{"compound": "bare TiN(100)", "system": "surface Ti atom (bonded to 5 N, and to O of the adsorbate; 0.1 Å above the adsorbate-free surface's top heavy atom; one of 2 alike) beside the adsorbed product of the step MoO2Cl* → MoO2* + Cl* (earlier: MoO2Cl2 dissociates at its bond to Cl), coverage 0.86 per nm²", "method": "RPBE ΔSCF on r2SCAN+rVV10 geometries", "remark": "its lab check passed, but had no case like this; its calibration, in a metal, may not carry over; the product may have lower forms", "Ti 2p3/2 core-electron binding energy (CEBE) from EF on a scale anchored to one measured line [eV]": 455.15}